Simulation summary

1. BaCO3 (space group R32): PBE+D3 (remark: doubtful: it includes the strain energy of another functional's geometry) relative energy vs. the P63/mmc polymorph -37.68 meV/atom